First-principles data

Q: What does GGA-PBEsol give for TiVB<sub>2</sub> in Amm2?
A: The formation energy per atom is -0.89 eV/atom.

Q: What does GGA-PBEsol give for Nb<sub>3</sub>Co<sub>2</sub>Mo<sub>2</sub> in R-3m?
A: The min. optical phonon freq. at Γ (imag. as negative) is 137.1 1/cm.

Q: What does r²SCAN+D3(BJ) give for VTiNbS<sub>6</sub> in R3?
A: The total magnetic moment per atom is 0.20 μB per atom.

Task: estimate the HSE06+D3(BJ) result for C<sub>6</sub>H<sub>6</sub>O<sub>7</sub> in P2<sub>1</sub>2<sub>1</sub>2<sub>1</sub> (at 0.5 GPa).
Answer: calculated lowest direct bandgap 6.279 eV

Task: estimate the HSE06 result for MnSe2 in P-3m1 (spins 120° spiral).
Answer: highest spin magnetic moment among all atomic sites 3.538 μ_B
As measured, MnSe2 (pyrite, Pa-3) has an ordered moment of 5 μB (for Mn).

Q: What does GGA-PBEsol give for La<sub>6</sub>InGa<sub>2</sub> in P-62m?
A: The V/N is 29.8 Å³ per atom.

Task: estimate the PET-OMat-S (machine-learned potential) result for Ni<sub>3</sub>GeS<sub>4</sub> in Pc.
Answer: shear sound speed (polycrystalline) 2.121 km/s and θ<sub>D</sub>^el 276.7 K

Task: estimate the GW (G0W0@PBE) result for LiNO3 in R-3c (uniaxial strain ∥ [1-100]: +1.5%).
Answer: calculated energy band gap 6.76 eV

Task: estimate the r²SCAN result for Mg2ZnHg3O6 in C2/m.
Answer: CBM effective mass 0.45 m₀

Task: estimate the r²SCAN result for La<sub>4</sub>PdPS<sub>2</sub> in P2/m.
Answer: formation energy per atom -1.84 eV/atom

Q: What does OFR2 give for Sc<sub>6</sub>RuTe<sub>2</sub> in P-62m?
A: The formation energy per atom is -0.76 eV/atom.

Q: What does RPA@r²SCAN give for HfTiRuNi in P4mm (remark: doubtful: it includes the strain energy of another functional's geometry)?
A: The formation energy per atom is -0.51 eV/atom.